Computed values

| compound | symmetry | functional | result |
|---|---|---|---|
| RbKVCl6 | C2 | r²SCAN+U+rVV10 shifted to the HSE06 gap | refractive index at 589 nm (at 15° from a) 1.81; refractive index at 589 nm (along b) 1.85; refractive index at 589 nm (at 15° from c) 1.87 |
| CuGa2Se3Cl | Cm | r²SCAN+rVV10 shifted to the HSE06 gap | refractive index at 589 nm (at 3° from a) 2.64; refractive index at 589 nm (along b) 2.72; refractive index at 589 nm (nearly perpendicular to the ab plane) 2.83 |
| potassium strontium carbonate fluoride | P-6m2 | r²SCAN shifted to the HSE06 gap | refractive index at 589 nm (across c) 1.55; refractive index at 589 nm (along c) 1.45 |
| LiAgAl2Se4 | I-4 | r²SCAN shifted to the HSE06 gap | refractive index at 589 nm (across c) 2.42; refractive index at 589 nm (along c) 2.39 |
| C20H24Br2N8O6S2 | P-1 | r²SCAN+rVV10 shifted to the HSE06 gap | refractive index at 589 nm (at 27° from b) 1.59; refractive index at 589 nm (at 36° from a) 1.77; refractive index at 589 nm (at 28° from c) 2.10 |
| K10PbHf3Mo12O48 | R-3 | r²SCAN shifted to the HSE06 gap | refractive index at 589 nm (across c) 1.93; refractive index at 589 nm (along c) 1.97 |
| RbBiMnF6 | P312 | r²SCAN+U shifted to the HSE06 gap | refractive index at 589 nm (across c) 1.55; refractive index at 589 nm (along c) 1.50 |
| C15H13NO5S | P-1 | r²SCAN+rVV10 shifted to the HSE06 gap | refractive index at 589 nm (at 44° from b) 1.68; refractive index at 589 nm (at 48° from b) 2.05; refractive index at 589 nm (at 36° from a) 2.23 |
| lithium azide | C2/m | r²SCAN shifted to the HSE06 gap | refractive index at 589 nm (along b) 1.48; refractive index at 589 nm (at 16° from a) 1.50; refractive index at 589 nm (at 31° from c) 2.62 |
| C13H10ClN3OS | P-1 | r²SCAN+rVV10 shifted to the HSE06 gap | refractive index at 589 nm (nearly perpendicular to the ab plane) 1.76; refractive index at 589 nm (at 56° from a) 1.91; refractive index at 589 nm (at 33° from b) 2.02 |
| Na2PtBr4 | I4/mmm | r²SCAN+rVV10 shifted to the HSE06 gap | refractive index at 589 nm (across c) 2.07; refractive index at 589 nm (along c) 1.76 |
| Rb3Y2PuO6 | C2/m | r²SCAN shifted to the HSE06 gap | refractive index at 589 nm (at 29° from c) 1.87; refractive index at 589 nm (at 11° from a) 1.98; refractive index at 589 nm (along b) 1.99 |